First-principles data

An As vacancy defect in As4BeSn2Zn (I-4) was studied in r2SCAN with HSE06 band edges, where its unpaired electrons (charge +1) equals 0.00, its unpaired electrons (charge 0) equals 1 and its unpaired electrons (charge -1) equals 0.00.

Within r2SCAN+rVV10 with HSE06 band edges, substitutional Br on the Te site in Ga2InTe3 (C2/m) (4i site at (0.47, 0, 0.68), under the growth conditions most favorable for the defect) is found to have a formation energy with Fermi level at valence band top (charge +1) of -0.06 eV, a formation energy with Fermi level at valence band top (charge 0) of 1.08 eV and a formation energy with Fermi level at valence band top (charge -1) of 1.79 eV.

The (001) facet of Ruddlesden-Popper Fe2O7Sr3 (terminated by O over Sr) was studied in DFT-r2SCAN, where its tensile surface stress averaged over directions equals 0.8 N/m.

The (10-14) facet of Ga2O7Sb2Sr (R32) (terminated by O over Ga, O and SbO, from the bulk band edges) was studied in DFT-r2SCAN, where its electron affinity equals 2.56 eV.

A random solid solution of Ba3Mn1.5V0.5O8 (R-3m) was studied in r2SCAN+U, where its mean nearest neighbour distances (Mn–O) equals 1.69 Å and its mean nearest neighbour distances (V–O) equals 1.71 Å.

Within DFT-r2SCAN, the (0001) surface of V6C2N (P-31m) (ending in half a plane of N over 3 V) is found to have a tensile surface stress averaged over directions of 1.0 N/m.

The (100) facet of Ag2Ca3Zn (P4/mmm) (terminated by half a plane of Ag2Zn over 3 Ca) was studied in DFT-r2SCAN, where its work function equals 3.34 eV.

Within DFT-r2SCAN, the (110) facet of Ba2F8Ru (C2/m) (terminated by F over Ba) is found to have an outer atoms move out from slab middle (F) of 0.12 Å.

Within DFT-r2SCAN, a neutral O vacancy defect in scheelite-type lutetium orthovanadate (I41/a) (O-rich) is found to have a unrelaxed formation energy of 5.69 eV and a change of net moment of 2 μB.

The (010) surface of WMo (Cmmm) (ending in WMo over WMo) was studied in DFT-r2SCAN, where its outer atoms move out from slab middle (W) equals -0.09 Å and its outer atoms move out from slab middle (Mo) equals -0.08 Å.

Within DFT-r2SCAN, the (110) facet of Ag3O4Sb (P4122) (terminated by AgO over SbO2) is found to have a tensile surface stress averaged over directions of 0.1 N/m.

A Na vacancy defect in AsCd2Na3O6 (C2/m) (4g position, fractional coordinates 0, 0.34, 0, growth environment where the defect forms most readily) was studied in r2SCAN with HSE06 band edges (remark: further charges may be stable), where its formation energy with Fermi level in mid gap equals 0.86 eV.

Within r2SCAN+rVV10, a neutral Te vacancy defect in Cd7MgTe8 (F-43m) (Wyckoff 16e, x = 0.62, y = 0.62, z = 0.62, tellurium-rich growth conditions) is found to have a formation energy of 2.86 eV.

A complex of substitutional Ga on the Zr site and substitutional Ti on the Zr site in monoclinic zirconia (P21/c) was studied in DFT-HSE06, where its binding energy (positive if they attract) (Ga_Zr(0) + Ti_Zr(0) → Ga_Zr–Ti_Zr(0)) equals 0.18 eV, its binding energy (positive if they attract) (Ga_Zr(-1) + Ti_Zr(0) → Ga_Zr–Ti_Zr(-1)) equals 0.14 eV, its binding energy (positive if they attract) (Ga_Zr(-1) + Ti_Zr(-1) → Ga_Zr–Ti_Zr(-2)) equals -0.10 eV and its binding energy (positive if they attract) (Ga_Zr(-1) + Ti_Zr(-2) → Ga_Zr–Ti_Zr(-3)) equals -0.17 eV.

Within r2SCAN with HSE06 band edges, antisite N on the Al sublattice in Al2GaN3 (Cc) (position 4a, x/a = 0.5, y/b = 0.08, z/c = 0.5) (remark: further charges may be stable) is found to have a unpaired electrons (charge +2) of 0.00, a unpaired electrons (charge +1) of 1, a unpaired electrons (charge -1) of 1 and a unpaired electrons (charge -2) of 0.00.

Within DFT-r2SCAN, the (010) facet of BaRh2Si9 (C2/c) (terminated by half a plane of Si over Ba) is found to have a surface energy of 1.20 J/m².